Calculated properties

compound; symmetry; functional; energy of mixing from BiO2 and SbO2 in the C2/c structure [meV/atom]
triclinic BiSbO4; P1; BEEF-vdW; -3.355